DFT results

HSE06 with spin-orbit coupling where it matters, over all directions predicts that Ca$_3$Al$_2$O$_6$ (C3A) (space group R-3) (carriers: electrons) has a CBM effective mass of 0.46 m_0.

r²SCAN, without spin-orbit coupling, over all directions predicts that In$_4$Sc$_2$O$_9$ (space group P-3c1) has a CBM effective mass of 0.33 m_0.

r²SCAN+rVV10, without spin-orbit coupling, over all directions gives CdZrAs$_2$O$_8$ (space group I-4m2) a CBM effective mass of 0.44 m_0.

HSE06 with spin-orbit coupling where it matters, over all directions gives low-pressure magnesium boronitride a CBM effective mass of 0.36 m_0.